HSE06 predicts that Sc on La's site in hexagonal La2O3 (space group P-3m1) (charge +1, spin 1/2, about Cs symmetry, nucleus: La with 7 O at 2.33 to 2.77 Å, 2.77 Å from the atom with the most spin, mean of 2 alike) (remark: the isotropic part lacks core polarization) has an A<sub>iso</sub>(¹³⁹La) of -14.9 MHz and an anisotropic HF constant b of ¹³⁹La (defined by A∥ = a + 2b) of -0.81 MHz.